Calculated properties

crystal  space group  case  method  remark  result
alpha-Al2O3  R-3c  Hf–F complex (Hf_Al–F_O), charge -1, spin 1/2, about C1 symmetry, nucleus: Al with 1 F at 1.76 Å and 5 O at 1.93 to 2.01 Å, 3.01 Å from the atom with the most spin  DD-PBE0 on HSE06 geometries  the isotropic part lacks core polarization  isotropic ²⁷Al HFCC 65.3 MHz; ²⁷Al dipolar hyperfine coupling b (A∥ = a_iso + 2b) 6.01 MHz
interstitial oxygen in amorphous gallium zinc oxide (Ga:Zn = 5:1)  -  where the defect of charge 0 is a peroxide species, each O coordinated to Ga and Zn, the first at 1.98 and 2.02 Å, the second at 1.89 and 2.06 Å, respectively  HSE06  a learned potential made the glass; not checked against measurements, and a related check on crystals missed; a single hole may be bound too weakly; one site in one model  (-1/-2) thermodynamic transition level below the conduction band edge 2.00 eV; (-1/-2) thermodynamic transition level above the valence band edge 1.39 eV
GaN  -  N–Sn complex (N_i–Sn_Ga), charge 0, C1 but nearly Cs symmetry, local vibrational mode: the 4th highest of 4, in a phonon gap  r²SCAN  its lab check passed, but had no case like this  harmonic frequency 375 cm-1; harmonic vibrational frequency with the defect's ¹⁴N replaced by ¹⁵N 370 cm-1; vibrational frequency in the harmonic approximation with an N at 1.57 Å from the defect's N labeled as ¹⁵N rather than ¹⁴N 371 cm-1
O vacancy in the vicinity of the a-HfO2/a-La2O3 interface  -  within a-La2O3, 5.7 Å beyond interface 1, first shell of 4 La  HISS  one site in one model; a metastable level in HSE06; the glass itself may hold the carrier; the defect moves or rebonds away from this site; a nearby site is lower; a lower state of another sort isn't counted; not converged with the cell's size; a lower structure may be missing; the same calculation in HSE06 missed its lab check  (+2/+1) charge transition level above the VBM of amorphous La2O3 4.74 eV
fluorinated (-111) facet of m-HfO2 (θ_F = 18.3 nm⁻²)  -  C atom (bonded to 2 H and C, and to Hf of the surface) of intact adsorbed AlEt3, adsorbate coverage of 0.76 per nm²  r²SCAN+rVV10  the surface is metastable, as it has a lower form; partly dissociated, with a bond stretched by over 18%; a bond of the surface opens  internuclear distance of the carbon-hydrogen bond 1.10 Å; carbon–carbon bond length 1.52 Å; bond length between adsorbate C and surface Hf 2.32 Å; z coordinate relative to the highest non-hydrogen atom of the slab without adsorbate 0.1 Å
reaction intermediate of In(CH3)3(g) + Si2Cl6(g) → In(SiCl3)(CH3)2(g) + SiCl3CH3(g)  -  singlet, whose only reacting bonds are the old Si-Si and the new Si-C  PBE0-D3(BJ)//ωB97X-D3(BJ)  not checked against measurements  enthalpy relative to the separated reactants at 298 K 31.2 kJ mol⁻¹
rhombohedral LaAlO3  R-3c  Sr on La's site next to a vacancy of O, charge +1, atom: O with 2 Al at 1.86 to 1.95 Å, 3 La at 2.65 to 2.70 Å and 1 Sr at 2.78 Å, 2.6 Å from the defect  PBEsol ΔSCF on r²SCAN geometries  such values missed their lab check  O 1s core-electron binding energy shift (ΔCEBE) relative to the pristine lattice 0.26 eV
gas-phase ligand exchange between In(C2H5)F2 and Zn(C2H5)2 to form In(C2H5)2F and Zn(C2H5)F  -  -  PBE0-D3(BJ)//ωB97X-D3(BJ)  not checked against measurements  enthalpy of reaction at 298 K -34.0 kJ mol⁻¹
decomposition of adsorbed AlH(CH3)2F to adsorbed AlH(CH3)F and adsorbed CH3 on Al/Ru-terminated RuAl(110)  -  -  optB88-vdW//rev-vdW-DF2  the same calculation in rev-vdW-DF2 missed its lab check  forward barrier Ea,fwd, referenced to the adsorbed reactant 0.21 eV
H2 adsorbed on Mo(110) with an I precoverage of 6.2 nm⁻²  -  in-plane cell area 1.12 nm²  r²SCAN+rVV10//rev-vdW-DF2  the same calculation in rev-vdW-DF2 missed its lab check on clean surfaces; it may split as it lands  coverage-induced change in adsorption energy from the clean surface (positive if weaker) 0.25 eV
monoclinic ZrO2  P21/c  Zr-site Ir, charge +2, spin 3/2, about C1 symmetry, nucleus: O with 1 Ir at 1.94 Å and 3 Zr at 2.29 to 2.67 Å, 1.94 Å from the atom with the most spin  HSE06  -  isotropic hyperfine interaction with the oxygen-17 nucleus -6.82 MHz; anisotropic ¹⁷O hyperfine coupling constant b (A∥ = a + 2b) 6.88 MHz; ¹⁷O quadrupole coupling constant -4.54 MHz; electric field gradient asymmetry parameter 0.51; site spin magnetisation (Voronoi-cell integration) 0.235 electrons; spin-up minus spin-down s occupation in the atom's PAW sphere 0.004 electrons
amorphous In-Ga-O with In:Ga = 1:5  -  Ga atom (bonded to 4 O at 1.85 to 1.89 Å), quenched structure 6, no defects  HSE06 on r²SCAN geometries  such values missed their lab check; a learned potential made the glass  quadrupole interaction constant C_Q of the ⁷¹Ga nucleus 25.0 MHz
(Mg, Si) co-doped layered hexagonal AlN with 8.33% Mg and 8.33% Si on the cation sites, layers held flat  -  lattice-matched in plane to wurtzite (0001), biaxially strained by +1%, one SQS supercell (Al40Mg4Si4N48)  r²SCAN+rVV10  not checked against measurements  energy referenced to the wurtzite film 346.4 meV per formula unit
amorphous In-Zn-O with In:Zn = 1:5  -  O atom (bonded to 4 Zn; 2.47 Å from the defect) at interstitial H (charge -1; as H on metal; nearest metals Zn at 1.7 Å, Zn at 1.7 Å, Zn at 1.7 Å, Zn at 3.3 Å and Zn at 3.4 Å)  r²SCAN  such values missed their lab check; a learned potential made the glass; usually not the lowest form at this charge  nuclear quadrupole coupling constant C_Q of ¹⁷O 1.89 MHz; quadrupolar asymmetry parameter ηQ 0.34
WC  P-6m2  Pd diffusion via vacancies, replacing tungsten, with a tungsten-site vacancy as its partner  r²SCAN  this method missed its lab check  activation energy of diffusion at a fixed vacancy concentration 3.00 eV
TaN (WC prototype), (11-21) twin boundary, O interstitial  -  1 solute atom per 0.66 nm²  RPBE  not checked against measurements  effect of solute on work of separation, per solute atom, Rice-Wang (positive = cohesion-enhancing, negative = embrittling), ground-state solute site on either fracture surface -4.07 eV
aqueous cleavage of the Ge-Ge bond of GeH3-GeH3 (a cluster model of germanium) by F⁻ with NH4⁺  -  direct reaction with 1 M pre-associated etchant without forming an adduct, 3 extra explicit solvent waters  LC-ωPBE-D3(BJ)/SMD//B3LYP-D4  this method missed its lab check  Gibbs free energy of the reactant complex relative to the separated reactants at 25 °C 28.5 kJ mol⁻¹; first-intermediate Gibbs energy relative to separated reactants, with the bond cleaved and a new group on the center at 25 °C 154.3 kJ mol⁻¹; Gibbs free energy of the second intermediate (bond cleaved, new group on the central atom) relative to the separated reactants at 25 °C 155.1 kJ mol⁻¹; Gibbs energy ΔG of transition state 3 (hydrogen transfer step) with respect to infinitely separated reactants at 25 °C 161.7 kJ mol⁻¹; relative Gibbs energy of the post-reaction complex (25 °C, separated reactants as zero) 65.0 kJ mol⁻¹
clean GaP(110) surface  -  reaction N (adatom) + P (top layer) → N (top layer) + P (adatom) (incorporation of an adatom), A = 1.25 nm² per surface cell  r²SCAN+rVV10  includes a rearrangement of the surface  q_Bader(N, top layer) -1.55 e
As DB with one Al, one Ga and one In back bond near the Al₂O₃/As-terminated In₀.₅Ga₀.₅As(001) interface  -  1.1 Å into the In0.5Ga0.5As from interface 1, the upper As-terminated (001) face of In0.5Ga0.5As against Al2O3, total charge 0, reaction: among the atoms of As• + NH3, a step that breaks As-As and N-H and forms As-H and As-N  HSE06  one path at one site in one model; a more direct path may be much lower; an end point may not be fully relaxed; not checked against measurements  ETS relative to neutral DB + NH3(g) 1.00 eV
aqueous OH⁻-mediated cleavage of Si-O in SiF3-OAl(OH)3⁻, a cluster mimicking Al silicate  -  3 added explicit waters, c(etchant) = 1 mol/L, along the associative path  LC-ωPBE-D3(BJ)/SMD//B3LYP-D4  this method missed its lab check; continuum solvation is poor at so high a charge; includes the metal's uptake of water; the metal may hold too few waters; forms with a further bridge, which can be much lower, were left out  ΔG of adduct intermediate IM4 with respect to the separate reactants at 25 °C 13.9 kJ mol⁻¹; free-energy difference at 25 °C (fifth intermediate, an adduct, minus separated reactants) -8.6 kJ mol⁻¹; free energy of the sixth transition state (Si-O bond breaking) relative to the isolated reactants at 25 °C 10.1 kJ mol⁻¹; relative Gibbs energy of the post-reaction complex (25 °C, separated reactants as zero) -22.9 kJ mol⁻¹
interstitial H in amorphous In-Al-Zn-O with an In:Al:Zn atomic ratio of 3:1:2  -  154-atom supercell, sample 1, EF at the CBM, referenced to ½H2  HISS  a learned potential made the glass; not checked against measurements  formation energy of the energetically most favourable site, charge +1 -0.82 eV; lowest formation energy over sites at charge -1, considering only hydride configurations at -1 0.11 eV
gas-phase dissociative electron attachment e⁻ + Cu(nacnac)(PF3) → Cu(nacnac) + PF3⁻  -  nacnac: N,N'-dimethyl-2,4-pentanediiminato  PBE0-D3(BJ)//ωB97X-D3(BJ)  not checked against measurements  thermochemical onset at 0 K 1.53 eV
freestanding (110)-oriented tetragonal Hf0.5Zr0.5O2 (P42/nmc) thin film with a thickness of 2 cation layers  -  Miller indices for a 3.6 × 3.6 × 5.2 Å cell, alternating Hf and Zr planes, relaxed in-plane lattice, areas of the as-cut cell, unpassivated  r²SCAN+rVV10  not checked against measurements; the film left that phase as it relaxed, and what it became depends on the search; the k-mesh can miss a band edge  ionisation energy I (mean of top and bottom faces) 8.66 eV; average electron affinity (EA) of the top and bottom surfaces 3.35 eV; calculated E_gap (counting any surface states) 5.31 eV
wurtzite AlN  P63mc  C on N's site next to O on N's site, charge -1, spin 1/2, about Cs symmetry, nucleus: N with 4 Al at 1.86 to 1.91 Å, 1.9 Å from the atom with the most spin, mean of 2 alike  HSE06  this charge is never the stable one  isotropic part of the nitrogen-14 hyperfine tensor 28.1 MHz; dipolar hyperfine coupling T of ¹⁴N (A∥ = A_iso + 2T) 1.80 MHz; ¹⁴N NQCC 0.27 MHz; electric field gradient asymmetry parameter 0.85; site spin magnetisation (Voronoi-cell integration) 0.053 electrons; spin-up minus spin-down s occupation in the atom's PAW sphere 0.009 electrons